First-principles data

diamond cubic Si in Fd-3m, Ge on Si's site next to N on Si's site, charge +1, C3v symmetry; r2SCAN meta-GGA (remark: may depend on the cell's size and k-points); mean distance from N to 3 Si neighbours (for the defect's N) 1.961 Å; net spin moment 0 μB